Within r2SCAN+U shifted to the HSE06 gap, Cr2F7 [No. 74] is found to have a refractive index at long wavelengths of 1.60, an electronic permittivity of 2.58, a refractive index at 589 nm of 1.63, a birefringence at long wavelengths of 0.163, a birefringence at 589 nm of 0.184 and a Abbe number of 27.